At the r²SCAN level, Ir3RuSc4 (Im-3m, cubic) shows a volume of 16.4 Å³/atom.